According to HSE06, triclinic CdZn3Mg2S2Se4 (P1, no. 1) ((100)-plane biaxial strain: -1.5%) (remark: without LO-TO splitting) has an ω_max(Γ) of 357 1/cm.

According to LDA (VWN), monoclinic Ni4Ag intermetallic (C2/m, no. 12) has a theoretical Eg of 0.00 eV.